DFT results

With MS0, we obtain for InAuHf (F-43m) (biaxial ε∥ = -1%, (001) plane) a cell volume per atom of 21 A^3/atom.
With vdW-DF-C09, we obtain for LuLi2O6I (R-3) (external pressure of 8 GPa) a cell volume per atom of 11 A^3/atom.
With rMS-RPBEl, we obtain for ZnAgPdHf (F-43m) a cell volume per atom of 17 A^3/atom.
With PET-OMat-S+D3(BJ) (machine-learned potential), we obtain for TlLiC (F-43m) a cell volume per atom of 14 A^3/atom.
Calculations on TlHHfF6 (P1) with hybrid DFT (HSE06) yield a cell volume per atom of 20 A^3/atom.
Calculations on Si2STe3 (Cm) with DFT-LDA yield a cell volume per atom of 30 A^3/atom.
With r2SCAN+rVV10, we obtain for RuIr2Ba (R3m) a cell volume per atom of 24 A^3/atom.
Calculations on CdPd2Pt2 (Immm) with PET-OMat-S (machine-learned potential) yield a cell volume per atom of 16 A^3/atom.
With GFN1-xTB (tight binding), we obtain for NbWSSe3 (P3m1) (-1.6% biaxial strain in the (0001) plane) (remark: doubtful: it relaxed to a cell whose proportions differ from the given one's by over 8%) a cell volume per atom of 17 A^3/atom.
With BEEF-vdW, we obtain for Ca2AsP3N8 (P1) a cell volume per atom of 13 A^3/atom.
Calculations on AgCrHf (P4/nmm) with DFT (PBEsol) yield a cell volume per atom of 16 A^3/atom.
With r2SCAN+rVV10, we obtain for TiZr2Te6 (C2/m) a cell volume per atom of 30 A^3/atom.